Computed values

formula; system; method; remark; result
RuO(chd) adsorbed on Ru(10-15) precovered with 11.8 O per nm²; 1.35 nm² cell, chd: 1,3-cyclohexadiene; rev-vdW-DF2; "this method missed its lab check on clean surfaces; the layer rearranges into a higher form than its reference, and a lower one may exist; an adsorbed state may be short-lived; the search may have missed a lower arrangement of the layer"; formation energy referenced to solid Ru and gas-phase CH₄, H₂O and H₂ 6.82 eV
cyclo[C(CH)CCCHCH] adsorbate on the Al-terminated (101̄1) surface of Ni₂Al₃; -; RPBE//rev-vdW-DF2; the same calculation in rev-vdW-DF2 missed its lab check; formation energy relative to CH₄(g) and H₂(g) 8.22 eV
cyclo[C(CHCH)CHCHCHCH] adsorbed on Ni/Si-terminated NiSi(010) (axes b < a < c); -; r2SCAN+rVV10//rev-vdW-DF2; the same calculation in rev-vdW-DF2 missed its lab check; formation energy relative to CH₄(g) and H₂(g) 7.21 eV
CH3CHCHC adsorbed on Al/Ru-terminated RuAl(110); -; rev-vdW-DF2; this method missed its lab check; formation energy relative to CH₄(g) and H₂(g) 3.11 eV
C interstitial defect in the vicinity of the nitrided SiO₂/4H-SiC{0001} polar-face interface; 0.6 Å into the amorphous SiO2 from interface 2, the C face, (000-1), of 4H-SiC against nitrided SiO2, bonded to 2 C at charge +2, bonded to 1 C + 3 Si at charge -2, Fermi level at the VBM of 4H-SiC, against graphite; DFT (r2SCAN); "one site in one model; includes a wider rearrangement of the stack; the defect moves or rebonds away from this site; not converged with the cell's size; not checked against measurements"; formation energy for a defect charge of +1 -0.06 eV
adsorbed CH₂CC on Ir(100); -; RPBE//rev-vdW-DF2; the same calculation in rev-vdW-DF2 missed its lab check; formation energy relative to CH₄(g) and H₂(g) 3.55 eV
SiHCl₂* on Si-terminated NbSi₂(101̄2) precovered by CH₃* at 7.8 nm⁻²; 1.53 nm² cell; optB88-vdW//rev-vdW-DF2; "the same calculation in rev-vdW-DF2 missed its lab check on clean surfaces; the surface itself rearranges; may include a further rebuilding of the surface"; "formation energy relative to HCl(g), SiH₄(g) and H₂(g) -1.93 eV; change in adsorption energy relative to the clean surface (positive = weaker binding) 0.58 eV"
an As vacancy near the interface of HfO2 on Ga-terminated GaAs(001); 1.8 Å into the GaAs from interface 1, the upper cation-terminated (001) face of GaAs against HfO2, at a site bonded to 4 Ga, Fermi level at the VBM of GaAs, against grey As; hybrid DFT (HSE06); "one site in one model; includes a wider rearrangement of the stack; not converged with the cell's size; not checked against measurements"; formation energy for a defect charge of -2 5.53 eV
F_O in amorphous Ga-Zn oxide (Ga:Zn = 5:1); at an O site originally bonded to Ga at 1.86 Å, Ga at 1.86 Å, Ga at 1.95 Å, Fermi level at the conduction band minimum, against ½F2 and ½O2; HSE06 (relaxed in HSE06); "a learned potential made the glass; not checked against measurements; one site in one model"; "energy of formation for charge state +1 0.08 eV; energy of formation for charge state -1 -0.52 eV"
V_O near the a-Al₂O₃/bixbyite-In₂O₃(001) interface; 3.0 Å into the amorphous Al2O3 from interface 1, at a site bonded to 3 Al, Fermi level at the VBM of bixbyite In2O3, against O2 molecules; DFT (r2SCAN); "one site in one model; not converged with the cell's size; a lower structure may be missing; not checked against measurements"; formation energy for a defect charge of +2 -0.06 eV
HCOO on the (211) surface of rhodium precovered with 5.6 chlorine atoms per nm²; 1.07 nm² cell; optB88-vdW//rev-vdW-DF2; the same calculation in rev-vdW-DF2 missed its lab check on clean surfaces; "formation energy relative to H₂O(g), CH₄(g) and H₂(g) 1.50 eV; change in adsorption energy relative to the clean surface (positive = weaker binding) 0.94 eV"
V_Ge near the SiO₂/Si₀.₅Ge₀.₅(001) interface with Si₀.₅Ge₀.₅ coherently strained to Si; 9.1 Å into the Si0.5Ge0.5 from interface 2, at a site bonded to 2 Ge + 2 Si, Fermi level at the VBM of Si0.5Ge0.5, against Ge; HISS; "one site in one model; not converged with the cell's size; not checked against measurements"; formation energy for a defect charge of -1 4.45 eV
MoO adsorbed on Si-terminated Mo₃Si(110) with 14.8 × 10¹⁴ atoms/cm² of predeposited Si; 1.35 nm² cell; rev-vdW-DF2; "this method missed its lab check on clean surfaces; the surface itself rearranges; an adsorbed state may be short-lived; the layer has a lower arrangement that the search missed"; "E_f [reference phases: Mo(s), H₂O(g), H₂(g)] -0.37 eV; change in adsorption energy relative to the clean surface (positive = weaker binding) -0.28 eV"
dmap adsorbed on Al/Ni-terminated NiAl(110) precovered with 2.4 dmap per nm²; 1.64 nm² cell, dmap: 1-dimethylamino-2-propoxide; r2SCAN+rVV10//rev-vdW-DF2; "the same calculation in rev-vdW-DF2 missed its lab check on clean surfaces; the layer rearranges into a higher form than its reference, and a lower one may exist; the layer has a lower arrangement that the search missed"; formation energy relative to CH₄(g), H₂O(g), NH₃(g) and H₂(g) 4.71 eV
CH₃CNC(CH₂)CH₂ adsorbate on Al/Cu-terminated θ-phase CuAl₂(101); -; rev-vdW-DF2; this method missed its lab check; formation energy relative to CH₄(g), NH₃(g) and H₂(g) 5.32 eV
an As vacancy near the interface of pseudomorphic Al0.25Ga0.75As on GaAs(001); 3.5 Å into the GaAs from interface 1, at a site bonded to 4 Ga, Fermi level at the VBM of GaAs, against grey As; DFT (r2SCAN); "one site in one model; not checked against measurements"; "formation energy for a defect charge of +3 3.82 eV; formation energy for a defect charge of +2 3.65 eV; formation energy for a defect charge of +1 3.25 eV; formation energy for a defect charge of 0 3.74 eV; formation energy for a defect charge of -1 4.16 eV"
CH₃CH₂O on N(CH₃)₂/Mo(110) at a precoverage of 4.5 N(CH₃)₂/nm²; 1.12 nm² cell; r2SCAN+rVV10//rev-vdW-DF2; "the same calculation in rev-vdW-DF2 missed its lab check on clean surfaces; the layer rearranges into a higher form than its reference, and a lower one may exist"; "formation energy relative to CH₄(g), H₂O(g) and H₂(g) 0.47 eV; change in adsorption energy relative to the clean surface (positive = weaker binding) 0.61 eV"
Cl_O in amorphous Ga-Zn oxide (Ga:Zn = 1:2); at an O site originally bonded to Ga at 1.86 Å, Ga at 1.88 Å, Zn at 1.96 Å, Fermi level at the conduction band minimum, against ½Cl2 and ½O2; HISS; "a learned potential made the glass; not checked against measurements; one site in one model; includes a lasting rearrangement of the glass"; "energy of formation for charge state +1 2.93 eV; energy of formation for charge state -1 2.98 eV"
near-interface H_i at the GaN(0001)/Al₂SiO₅ interface; 5.0 Å into the amorphous Al2SiO5 from interface 1, the Ga face, (0001), of GaN against Al2SiO5, bonded to 1 O at charge +1, bonded to 1 Si at charge -1, Fermi level at the VBM of GaN, against H2 molecules; hybrid DFT (HSE06); "one site in one model; the H stays a proton, with its electrons on the stack's own atoms; not checked against measurements"; formation energy for a defect charge of 0 2.11 eV
interstitial H near the interface of Si2N2O on Si(001); 0.1 Å into the amorphous Si2N2O from interface 2, bonded to 1 N at charge +1, bonded to 1 Si at charge -1, Fermi level at the VBM of Si, against H2 molecules; HISS; "one site in one model; its depth differs with its charge; not checked against measurements"; "formation energy for a defect charge of +1 -0.54 eV; formation energy for a defect charge of -1 1.94 eV"
Cp adsorbed on Si-terminated TaSi2(10-12) precovered with 15.7 Si per nm²; 1.53 nm² cell; optB88-vdW//rev-vdW-DF2; "the same calculation in rev-vdW-DF2 missed its lab check on clean surfaces; the layer has a lower arrangement that the search missed; the layer is metastable"; "formation energy relative to CH₄(g) and H₂(g) 4.47 eV; change in adsorption energy relative to the clean surface (positive = weaker binding) -0.72 eV"
H interstitial close to the Si(111)/SiO₂ interface; 3.4 Å into the amorphous SiO2 from interface 1, bonded to 1 O at charge +1, bonded to 1 Si at charge -1, Fermi level at the VBM of Si, against H2 molecules; DFT (r2SCAN); "one site in one model; its rebonding leaves an atom further out short of a bond; the H stays a proton, with its electrons on the stack's own atoms; not checked against measurements"; formation energy for a defect charge of 0 2.11 eV
substitutional silicon (Si_Al) near the interface in an amorphous Al₂O₃-on-SiO₂ stack, both layers amorphous; 4.9 Å into the amorphous Al2O3 from interface 2, at a site bonded to 5 O, Fermi level at the VBM of amorphous Al2O3, against Si and fcc Al; DFT (r2SCAN); "one site in one model; includes a wider rearrangement of the stack; not checked against measurements"; "formation energy for a defect charge of +1 -0.65 eV; formation energy for a defect charge of 0 3.65 eV"
fluorine substituting for oxygen in amorphous InGaZnO₄ generated with a cooling rate of 270 K/ps; mean over sites, Fermi level at the conduction band minimum, against ½F2 and ½O2; DD-PBE0; "a learned potential made the glass; not checked against measurements; some of its traps are shallow in r2SCAN, and may ionise in a larger cell"; energy of formation for charge state -1 0.02 eV